First-principles data

Within HSE06 (relaxed in HSE06), O_i in a-In-Ga-Zn-O (In:Ga:Zn = 5:1:6) (site stable as a peroxide at charge 0, O coordinated by Zn (1.97 Å) and Zn (1.99 Å), its partner O by In (2.15 Å) and In (2.24 Å)) (remark: a learned potential made the glass; not checked against measurements, and a related check on crystals missed; one site in one model; includes a lasting rearrangement of the glass; a lower form of another sort isn't counted) is found to have a transition level ε(-1/-2) measured down from the CBM of 1.27 eV and a transition level ε(-1/-2) measured from the VBM of 1.02 eV.